DFT results

| formula | space group | system | method | V/N [Å³ per atom] |
|---|---|---|---|---|
| Cd4 S1 Se2 Te3 Zn2 | P1 | -1% biaxial strain in the (100) plane | r2SCAN meta-GGA | 28.6 |
| Al4 Bi1 P2 Sb1 | P4̄m2 | - | r2SCAN meta-GGA | 25.2 |
| LaYCu2O4 | P-3m1 | - | mBEEF | 16.8 |
| MgSc2GeO6 | R3 | - | AM05 | 10.7 |